First-principles data

When the reaction AsH3(g) + Cl* → AsH2* + HCl(g) (exchange with a surface group; the two bonds swap partners) at a surface Si atom on Cl-saturated Si(001)-(2×1) surface (2.36 nm² surface cell) is calculated with r2SCAN+rVV10, the post-reaction bond distance R(As-Si) of the newly formed bond is 2.38 Å.